Calculations on an O atom (bonded to 1 In and 2 Ga; 3.95 Å from the defect) at interstitial H (charge +1; as a hydroxyl; nearest metals Zn at 2.5 Å, Ga at 2.5 Å, In at 2.6 Å, In at 3.4 Å and In at 3.4 Å) in amorphous InGaZnO4 with LAK on r²SCAN geometries (remark: such values missed their lab check; a learned potential made the glass) yield a C_Q (e²qQ/h) of ¹⁷O of 4.92 MHz.